compound, space group, method, calculated direct band gap [eV]
cristobalite-type BPO4, I-4, HSE, 9.93